{"formula": "HfN", "sg": "Fm-3m", "case": "Zn diffusing by the vacancy mechanism, on Hf's site, paired with a vacancy of Hf", "xc": "optB86b-vdW on r²SCAN geometries", "remark": "not checked against measurements; activation energies built on it missed their lab check", "E_m (3D) [eV]": 3.84, "highest saddle-point energy for solute jumps, relative to the most stable solute–vacancy pair [eV]": 0.59}
{"formula": "diamond (C)", "case": "W_i migration, path: the lowest for long-range travel, charge 0", "xc": "DFT (PBEsol)", "diffusion barrier [eV]": 3.83}
{"formula": "Pd2Si", "sg": "P-62m", "case": "complex of one Pd atom on an Si site and one Si vacancy", "xc": "RPBE", "remark": "the same calculation in r2SCAN missed its lab check on diffusion in compounds; a lower path may exist; may not be converged with the cell's size; the crystal distorts easily, so it may depend on the cell", "basal-plane migration energy [eV]": 1.64, "basal-plane diffusion activation energy Q, E_f + E_m, stoichiometric composition at 300 °C [eV]": 4.35}
{"formula": "ScSi", "sg": "Cmcm", "case": "Si self-interstitial", "xc": "DFT (PBEsol)", "remark": "the same calculation in r2SCAN missed its lab check on diffusion in compounds", "activation energy for migration along [100] [eV]": 1.63, "E_a for diffusion ∥ a, including the formation energy, stoichiometric material at 300 °C [eV]": 4.57, "migration barrier along c [eV]": 1.53, "Q∥c (formation plus migration), stoichiometric crystal at 300 °C [eV]": 4.48}
{"formula": "Al3Ru2", "sg": "I4/mmm", "case": "Ru vacancy defect", "xc": "DFT (PBEsol)", "remark": "the same calculation in r2SCAN missed its lab check on diffusion in compounds; uses lower magnetic states in which it wasn't relaxed", "basal-plane migration energy [eV]": 2.47, "basal-plane diffusion activation energy Q, E_f + E_m, stoichiometric composition at 300 °C [eV]": 4.50}
{"formula": "Au", "sg": "Fm-3m", "case": "Co migration by the vacancy mechanism, path: the lowest for long-range travel, on Au's site, paired with a vacancy of Au", "xc": "RPBE", "diffusion barrier [eV]": 0.63}
{"formula": "ScAl3", "sg": "Pm-3m", "case": "Ru diffusing by the vacancy mechanism, on Al's site, paired with a vacancy of Al", "xc": "RPBE on r²SCAN geometries", "remark": "not checked against measurements; activation energies built on it missed their lab check", "E_m (3D) [eV]": 1.82, "highest saddle-point energy for solute jumps, relative to the most stable solute–vacancy pair [eV]": 1.82}
{"formula": "Ti", "sg": "P63/mmc", "case": "Co migration by the interstitial mechanism", "xc": "optB86b-vdW on r²SCAN geometries", "remark": "not checked against measurements; a lower path may be missing; activation energies built on it missed their lab check", "migration barrier E_m (∥ [001]) [eV]": 0.05, "upper limit on the migration energy for diffusion in all three dimensions [eV]": 0.10}
{"formula": "surface Y vacancy on Si/Y-terminated YSi(001) (CrB structure)", "case": "ideal cut", "xc": "DFT (PBEsol)", "remark": "the same calculation in r2SCAN missed its lab check on pure metals' adatoms; a lower path may exist; this ideal face wouldn't be stable in equilibrium", "migration barrier across [100] [eV]": 2.90, "sum of formation and migration energies for diffusion across [100], stoichiometric composition at 300 °C [eV]": 4.01}
{"formula": "WC", "sg": "P-6m2", "case": "Co diffusing by the vacancy mechanism, on W's site, paired with a vacancy of W", "xc": "r2SCAN meta-GGA", "remark": "not checked against measurements; activation energies built on it missed their lab check", "in-plane migration barrier, (001) plane [eV]": 3.39, "upper limit on the migration energy for diffusion in all three dimensions [eV]": 4.19, "highest saddle-point energy for solute jumps, relative to the most stable solute–vacancy pair [eV]": 2.07}
{"formula": "diffusion of the Al self-interstitial along the coincidence interface of NiAl(110) with Si-terminated 3C-SiC(111)", "case": "matched at 10:14 surface cells, rotated by 10.9°, SiC strained by 1.4% and -0.6%", "xc": "RPBE", "remark": "the same calculation in r2SCAN missed its lab check; an idealized interface; the defect's lowest form includes an antisite, and might come apart; a path might leave an antisite behind; may depend on the cell's width", "[001] migration barrier [eV]": 1.60, "excess migration barrier over bulk for the easiest direction [eV]": 0.89, "migration barrier in the easiest direction minus the bulk's, plus the segregation energy [eV]": -2.54}
{"formula": "NbC", "sg": "Fm-3m", "case": "Al migration by the vacancy mechanism, on C's site, paired with a vacancy of C", "xc": "r2SCAN meta-GGA", "remark": "not checked against measurements; activation energies built on it missed their lab check", "E_m (3D) [eV]": 1.97, "highest saddle-point energy for solute jumps, relative to the most stable solute–vacancy pair [eV]": 1.55}
{"formula": "Ti adatom on Al/Ti-terminated L10 TiAl(101)", "case": "ideal cut", "xc": "RPBE", "remark": "the same calculation in r2SCAN missed its lab check on pure metals' adatoms; uses lower magnetic states in which it wasn't relaxed", "energy barrier to migration parallel to [010] [eV]": 0.20, "diffusion activation energy Q = E_f + E_m along [010], stoichiometric crystal at 300 °C [eV]": 1.49, "migration barrier across [010] [eV]": 0.53, "sum of formation and migration energies for diffusion across [010], stoichiometric composition at 300 °C [eV]": 1.82}
{"formula": "Rh", "sg": "Fm-3m", "case": "Rh divacancy", "xc": "r2SCAN meta-GGA", "remark": "this method missed its lab check on diffusion in compounds, but not in pure metals", "diffusion barrier [eV]": 0.94, "activation energy for diffusion, including defect formation and migration [eV]": 4.51, "E_m relative to the lowest metastable minimum on the path [eV]": 0.82}
{"formula": "diffusion of the Co vacancy along the Σ9 (221)[1-10] symmetric tilt grain boundary in fluorite CoSi2", "xc": "RPBE", "remark": "not checked against measurements", "[1-10] migration barrier [eV]": 0.96, "[11-4] migration barrier [eV]": 1.83, "excess migration barrier over bulk for the easiest direction [eV]": -1.36, "migration barrier in the easiest direction minus the bulk's, plus the segregation energy [eV]": -2.12}
{"formula": "MnP-type NiSi", "sg": "Pnma", "case": "B migration by the vacancy mechanism, path: the lowest for long-range travel along one line, on Si's site, paired with a vacancy of Si", "xc": "r2SCAN meta-GGA", "remark": "not checked against measurements", "diffusion barrier [eV]": 0.87}
{"formula": "TiB2", "sg": "P6/mmm", "case": "Si diffusing by the vacancy mechanism, on Ti's site, paired with a vacancy of Ti", "xc": "r2SCAN meta-GGA", "remark": "not checked against measurements; an upper bound; activation energies built on it missed their lab check", "in-plane migration barrier, (001) plane [eV]": 4.85, "upper limit on the migration energy for diffusion in all three dimensions [eV]": 9.08, "highest saddle-point energy for solute jumps, relative to the most stable solute–vacancy pair [eV]": 0.13}
{"formula": "ZrHfO4", "sg": "Pc", "case": "Ta_i migration, an ordered alloy, path: the lowest for long-range travel along one line, charge +2", "xc": "DFT (PBEsol)", "remark": "not checked against measurements", "diffusion barrier [eV]": 2.61}
{"formula": "isolated Al adatom on C15-structured Al2Ca(100) with Ca termination", "case": "ideal cut, lowest-energy termination", "xc": "DFT (PBEsol)", "remark": "the same calculation in r2SCAN missed its lab check on pure metals' adatoms; this ideal face wouldn't be stable in equilibrium", "migration energy along the slower of two perpendicular surface directions [eV]": 0.83, "activation energy of diffusion, formation plus migration (along the slower of two perpendicular surface axes, stoichiometric crystal at 300 °C) [eV]": 1.29, "hopping barrier in the faster of two perpendicular in-plane directions [eV]": 0.62, "activation energy of diffusion, formation plus migration (along the faster of two perpendicular surface axes, stoichiometric crystal at 300 °C) [eV]": 1.08}
{"formula": "TiN", "sg": "Fm-3m", "case": "Zn diffusing by the vacancy mechanism, on N's site, paired with a vacancy of N", "xc": "RPBE on r²SCAN geometries", "remark": "not checked against measurements; activation energies built on it missed their lab check", "E_m (3D) [eV]": 2.47, "highest saddle-point energy for solute jumps, relative to the most stable solute–vacancy pair [eV]": 1.96}
{"formula": "surface vacancy on hcp Ru(11-20)", "case": "in a larger cell of 160 sites, ideal cut", "xc": "DFT (PBEsol)", "remark": "the same calculation in r2SCAN missed its lab check on pure metals' adatoms; uses lower magnetic states in which it wasn't relaxed; this ideal face wouldn't be stable in equilibrium", "energy barrier to migration parallel to [001] [eV]": 0.90, "migration barrier across [001] [eV]": 1.66}
{"formula": "Zr3Al", "sg": "Pm-3m", "case": "interstitial Zr", "xc": "RPBE", "remark": "the same calculation in r2SCAN missed its lab check on diffusion in compounds; its lowest form is Zr on Al's site plus Al interstitial", "diffusion barrier [eV]": 0.79, "diffusion activation energy Q, E_f + E_m, stoichiometric composition at 300 °C [eV]": 4.76, "E_m relative to the lowest metastable minimum on the path [eV]": 0.64}
{"formula": "RhAl", "sg": "Pm-3m", "case": "interstitial Al", "xc": "r2SCAN meta-GGA", "remark": "this method missed its lab check on diffusion in compounds; a lower path may exist", "diffusion barrier [eV]": 0.28, "diffusion activation energy Q, E_f + E_m, stoichiometric composition at 300 °C [eV]": 8.23}
{"formula": "Ti2CN", "sg": "I41/amd", "case": "Vac_Ti migration, an ordered alloy, self-diffusion", "xc": "PBEsol on r²SCAN geometries", "remark": "not checked against measurements; activation energies built on it missed their lab check", "E_m (3D) [eV]": 4.67}
{"formula": "diffusion of the Mo self-interstitial along the coincidence interface of tetragonal MoSi2(110) with two sheets of graphene", "case": "matched at 4:13 surface cells, rotated by 13.9°, graphene strained by 2.1% and 1.8%", "xc": "r²SCAN+rVV10", "remark": "the same calculation in r2SCAN missed its lab check; an idealized interface", "[-111] migration barrier [eV]": 1.12, "in-plane hopping barrier perpendicular to [-111] [eV]": 1.12, "excess migration barrier over bulk for the easiest direction [eV]": -0.26, "migration barrier in the easiest direction minus the bulk's, plus the segregation energy [eV]": -7.41}
{"formula": "4H-SiC", "case": "migration of the O_C–Vac_C pair, path: the lowest for long-range travel within one plane, charge 0", "xc": "HSE06 hybrid DFT", "remark": "not checked against measurements", "diffusion barrier [eV]": 3.27}
{"formula": "diffusion of the Ti self-interstitial along the (011) twin boundary in C54 TiSi2", "case": "with a the shortest axis and c the longest", "xc": "RPBE", "remark": "not checked against measurements; a path might leave an antisite behind", "[100] migration barrier [eV]": 2.15, "[01-1] migration barrier [eV]": 0.99, "excess migration barrier over bulk for the easiest direction [eV]": 0.04, "migration barrier in the easiest direction minus the bulk's, plus the segregation energy [eV]": -1.55}
{"formula": "single Pt adatom on the Si-terminated I4/mmm Pt2Si(110) surface", "case": "ideal cut, lowest-energy termination", "xc": "RPBE", "remark": "the same calculation in r2SCAN missed its lab check on pure metals' adatoms", "energy barrier to migration parallel to [-110] [eV]": 0.02, "diffusion activation energy Q = E_f + E_m along [-110], stoichiometric crystal at 300 °C [eV]": 0.60, "migration barrier across [-110] [eV]": 0.30, "sum of formation and migration energies for diffusion across [-110], stoichiometric composition at 300 °C [eV]": 0.88, "transition-state energy above the lowest-lying metastable state on the migration path across [-110] [eV]": 0.15}
{"formula": "Re", "sg": "P63/mmc", "case": "Ni diffusing by the vacancy mechanism, on Re's site, paired with a vacancy of Re", "xc": "RPBE on r²SCAN geometries", "remark": "not checked against measurements", "in-plane migration barrier, (001) plane [eV]": 1.79, "upper limit on the migration energy for diffusion in all three dimensions [eV]": 1.82, "highest saddle-point energy for solute jumps, relative to the most stable solute–vacancy pair [eV]": 1.77, "impurity–vacancy binding energy (positive if attractive) [eV]": 0.08}
{"formula": "Ge", "case": "Br_i migration, path: the lowest for long-range travel, charge +1", "xc": "HSE06 hybrid DFT", "diffusion barrier [eV]": 1.64}
{"formula": "AlN", "case": "migration of the Ga_Al–Vac_Al pair, path: the lowest for long-range travel within one plane, charge -3", "xc": "DFT (PBEsol)", "remark": "not checked against measurements", "diffusion barrier [eV]": 2.01}
{"formula": "zincblende SiGe", "case": "Zn_i migration, an ordered alloy, path: the lowest for long-range travel, charge +2", "xc": "DFT (PBEsol)", "remark": "not checked against measurements", "diffusion barrier [eV]": 0.36}